DFT results

formula & space group & case & functional & remark & ⁹¹Zr quadrupole coupling constant C$_{Q}$ [MHz] & ∫(ρ↑ − ρ↓) dV over the atom's Voronoi cell [electrons] \\
\hline
monoclinic ZrO2 & P21/c & interstitial N, charge 0, spin 1/2, about C1 symmetry, nucleus: Zr with 7 O at 2.05 to 2.35 Å and 1 N at 2.74 Å, 2.74 Å from the atom with the most spin & DD-PBE0 on HSE06 geometries & this charge is never the stable one & -40.9 & 0.004 \\
HZO (HfZrO$_{4}$) & Pc, #7 & N on the O site (N$_{O}$), polar orthorhombic phase, Hf and Zr in alternate (001) planes, charge 0, spin 1/2, on the O site with 2 Hf and 1 Zr at a mean 2.11 Å, about C1 symmetry, nucleus: Zr with 6 O at 2.04 to 2.29 Å and 1 N at 2.20 Å, 2.2 Å from the atom with the most spin & r2SCAN on HSE06 geometries & this charge is never the stable one & 15.3 & -0.008 \\